DFT results

PET-MAD-S 1.6 (machine-learned potential) run on Sn3S4Se2, sheet, +0.75% biaxial strain in its plane finished: energy difference ΔE with respect to the unstrained lattice = 1.304 meV/atom, average in-plane stress (tensile positive) = 0.684 N/m
MS-B86bl run on SeSn3Te2 (I4/mmm, #139), +0.5% uniaxial strain along [001] finished: energy difference ΔE with respect to the unstrained lattice = 0.284 meV/atom, uniaxial stress σ (positive in tension) = 0.596 GPa
MACE-MPA-0 (machine-learned potential) run on Rh2Pd2SbAs (P4mm), -1% uniaxial strain along [110] finished: energy difference ΔE with respect to the unstrained lattice = 0.717 meV/atom, uniaxial stress σ (positive in tension) = -1.379 GPa
rVV10 run on ZrHfSe2Te2 (P2/m), -1.5% uniaxial strain along [100] finished: energy difference ΔE with respect to the unstrained lattice = 0.840 meV/atom, uniaxial stress σ (positive in tension) = -0.625 GPa
MACE-MPA-0 (machine-learned potential) run on A15 Mo3Pt (Pm-3n, #223), +1% biaxial strain in the (001) plane finished: energy difference ΔE with respect to the unstrained lattice = 4.466 meV/atom, avg. in-plane stress (+ = tension) = 4.458 GPa
DFT (LDA) run on BiNiPd6 (P4/mmm, #123), +1% uniaxial strain along [001] finished: energy difference ΔE with respect to the unstrained lattice = 0.319 meV/atom, uniaxial stress σ (positive in tension) = 0.547 GPa
DFT (LDA) run on Li2SiO3 (Cmc21), +1.2% uniaxial strain along [010] finished: energy difference ΔE with respect to the unstrained lattice = 0.473 meV/atom, uniaxial stress σ (positive in tension) = 1.354 GPa
PET-OMat-S (machine-learned potential) run on Ru6CoNi3 (P4mm), -1.2% biaxial strain in the (001) plane finished: energy difference ΔE with respect to the unstrained lattice = 3.750 meV/atom, avg. in-plane stress (+ = tension) = -4.133 GPa
PET-MAD-S 1.6 (machine-learned potential) run on AgIr2PtW4 (Pmm2, #25), +1% biaxial strain in the (001) plane finished: energy difference ΔE with respect to the unstrained lattice = 4.745 meV/atom, avg. in-plane stress (+ = tension) = 4.872 GPa
DFT-r2SCAN run on Ca2Ni2O5 (P4/mmm, #123), +2.4% biaxial strain in the (110) plane finished: energy difference ΔE with respect to the unstrained lattice = 11.44 meV/atom, avg. in-plane stress (+ = tension) = 6.733 GPa
PET-OMAD-S (machine-learned potential) run on CoRhRu6Sc8 (Cmmm, #65), +4.5% uniaxial strain along [010] finished: energy difference ΔE with respect to the unstrained lattice = 17.74 meV/atom, uniaxial stress σ (positive in tension) = 7.918 GPa
DFT-r2SCAN run on CoNiV2Sb4 (P-3m1), +0.75% biaxial strain in the (0001) plane finished: energy difference ΔE with respect to the unstrained lattice = 0.932 meV/atom, avg. in-plane stress (+ = tension) = 1.097 GPa
PET-OMat-S (machine-learned potential) run on CdMgSe2 (Amm2, #38), +1% biaxial strain in the (100) plane, other dimensions held finished: energy difference ΔE with respect to the unstrained lattice = 0.848 meV/atom, avg. in-plane stress (+ = tension) = 0.440 GPa
DFT-PBEsol run on mixed-valence perovskite AuBr3Cs, -2.4% biaxial strain in the (001) plane finished: energy difference ΔE with respect to the unstrained lattice = 7.259 meV/atom, avg. in-plane stress (+ = tension) = -1.556 GPa, harmonic average of the effective mass of holes over crystal directions = 0.133 mₑ
MEAM (force field) run on Rh (Fm-3m, #225), +1% uniaxial strain along [110] finished: energy difference ΔE with respect to the unstrained lattice = 1.701 meV/atom, uniaxial stress σ (positive in tension) = 3.919 GPa
DFT-PBEsol run on Cd3Mg2Se3Te2 (R3m, #160), -1.5% biaxial strain in the (10-10) plane finished: energy difference ΔE with respect to the unstrained lattice = 2.866 meV/atom, avg. in-plane stress (+ = tension) = -0.957 GPa
rVV10 run on C5H4N2O2 (P2_1/m, #11), -1% uniaxial strain along [010] finished: energy difference ΔE with respect to the unstrained lattice = 0.078 meV/atom, uniaxial stress σ (positive in tension) = -0.256 GPa
DFT-PBEsol run on half-Heusler BiNiY, -1% biaxial strain in the (001) plane finished: energy difference ΔE with respect to the unstrained lattice = 3.027 meV/atom, avg. in-plane stress (+ = tension) = -2.182 GPa
rev-vdW-DF2 run on HfSe10Sn4 (P-3m1, #164), -3% uniaxial strain along [1-100] finished: energy difference ΔE with respect to the unstrained lattice = 7.087 meV/atom, uniaxial stress σ (positive in tension) = -2.881 GPa
MACE-MPA-0 (machine-learned potential) run on MnFe2Pd2Ni7 (Pmm2), -3% biaxial strain in the (001) plane finished: energy difference ΔE with respect to the unstrained lattice = 20.05 meV/atom, avg. in-plane stress (+ = tension) = -9.507 GPa
DFT-r2SCAN run on Ca2O4Sn (Pbam, #55), +1.5% biaxial strain in the (010) plane finished: energy difference ΔE with respect to the unstrained lattice = 3.892 meV/atom, avg. in-plane stress (+ = tension) = 3.301 GPa
PET-OMAD-S (machine-learned potential) run on KNbO3 (Pm-3m), +1% uniaxial strain along [001] finished: energy difference ΔE with respect to the unstrained lattice = 1.407 meV/atom, uniaxial stress σ (positive in tension) = 3.512 GPa
DFT-HSE06 run on AgAu3In2Sn3 (P3m1, #156), +6.75% shear strain between [11-20] and [0001] finished: energy difference ΔE with respect to the unstrained lattice = 5.702 meV/atom, shear stress σs = 1.208 GPa
MEAM (force field) run on Cr3Ni (Pm-3n, #223), -0.5% biaxial strain in the (001) plane finished: energy difference ΔE with respect to the unstrained lattice = 0.965 meV/atom, avg. in-plane stress (+ = tension) = -2.588 GPa
DFT-r2SCAN run on Fe5NiPt4 (P4/mmm, #123), -0.75% uniaxial strain along [001] (remark: doubtful) finished: energy difference ΔE with respect to the unstrained lattice = 0.548 meV/atom
MACE-MPA-0 (machine-learned potential) run on TaVSi6C8 (Pm), -3% uniaxial strain along [100] finished: energy difference ΔE with respect to the unstrained lattice = 9.328 meV/atom, uniaxial stress σ (positive in tension) = -8.796 GPa
DFT-r2SCAN run on AsBa2Cu2P (P-6m2, #187), -3% biaxial strain in the (10-10) plane (remark: doubtful) finished: energy difference ΔE with respect to the unstrained lattice = 18.64 meV/atom
DFT-r2SCAN run on Mg3Au2Zn (Cmmm), -3% uniaxial strain along [010] finished: energy difference ΔE with respect to the unstrained lattice = 4.766 meV/atom, uniaxial stress σ (positive in tension) = -2.734 GPa
PET-OMAD-S (machine-learned potential) run on tetragonal BMo2, +1% uniaxial strain along [001] finished: energy difference ΔE with respect to the unstrained lattice = 1.076 meV/atom, uniaxial stress σ (positive in tension) = 2.883 GPa
PET-OMat-S (machine-learned potential) run on CdSnSeTe, sheet, +1% biaxial strain in its plane finished: energy difference ΔE with respect to the unstrained lattice = 0.674 meV/atom, average in-plane stress (tensile positive) = 0.261 N/m
PET-OMAD-S+D3(BJ) (machine-learned potential) run on Ga6InN7 (R3m, #160), -1.5% uniaxial strain along [1-100] finished: energy difference ΔE with respect to the unstrained lattice = 1.934 meV/atom, uniaxial stress σ (positive in tension) = -3.524 GPa
DFT-PBEsol run on HfTiRh6 (P4/mmm), -2.4% biaxial strain in the (001) plane (remark: doubtful) finished: energy difference ΔE with respect to the unstrained lattice = 20.25 meV/atom